DFT results

PBE+D3 predicts that Sr2CaF6 [Immm] (+2.4% biaxial strain in the (001) plane) has a volume of 15.8 Å³ per atom.